{"formula": "chalcopyrite copper aluminum disulfide", "sg": "I-42d", "xc": "MACE-MPA-0 (machine-learned potential)", "formation energy [eV/atom]": -0.82}
{"formula": "monoclinic Se4SnTa", "sg": "P2/m", "case": "two-dimensional crystal, 1-layer slab", "xc": "LDA", "remark": "doubtful: the cell's symmetry or starting geometry may have kept it from a lower structure", "density of states within about 0.2 eV of the Fermi level [states/eV per atom]": 0.440}
{"formula": "Li2BaMgAs2O8", "sg": "P-3", "xc": "MACE-MPA-0 (machine-learned potential)", "shear modulus (Hill average) [GPa]": 48.03, "Young's modulus (Hill average) [GPa]": 120.5, "elastic constant C11 [GPa]": 153.4, "elastic constant C12 [GPa]": 53.83, "elastic constant C13 [GPa]": 45.54, "elastic constant C33 [GPa]": 140.5}
{"formula": "Ga4TeSeS2", "sg": "P3m1", "xc": "r2SCAN+D4", "mean electron effective mass [m_e]": 0.20}